Computed values

DFT (HSE06) gives VO (space group Pmmn) (start: HSE06) a HSE06 starting-point band gap for G0W0 of 3.16 eV. DFT (HSE06) gives CdMnO2 (space group P4/mmm) (start: HSE06) a HSE06 starting-point band gap for G0W0 of 1.69 eV. DFT (HSE06) gives ZnMn4O5 (space group I-4) (start: HSE06) a HSE06 starting-point band gap for G0W0 of 1.80 eV. DFT (HSE06) gives MnNiO2 (space group R-3m) (start: HSE06) a HSE06 starting-point band gap for G0W0 of 3.20 eV. DFT (HSE06) predicts that CrO2H2 (space group I4_122) (start: HSE06) has a HSE06 starting-point band gap for G0W0 of 3.30 eV.